According to DFT-PBEsol, the point defect Pb$_\text{Tl}$ in Pt$_5$SiTl (P4/mmm) ((001) biaxial strain ε$_∥$ = +2.25% (ordered-cell indexing), 1 of 4 sublattice sites) has a lattice constant a of 4.048 angstrom, a unit cell dimension c of 6.970 angstrom, a mean distance between the dopant and its 12 nearest neighbours of 2.897 angstrom and a relative variation of the volume per atom of 0.184 %.